DFT results

[r2SCAN+rVV10] antipolar orthorhombic (Pbca) HfO2 with Dy on 6.25% of the cation sites and compensating vacancies on 1.56% of the O sites, stress-free, one quasi-random Hf30Dy2O63 cell: mean Bader charge of Dy = 2.21 e, mean Bader charge of Hf = 2.73 e, mean Bader charge of O = -1.37 e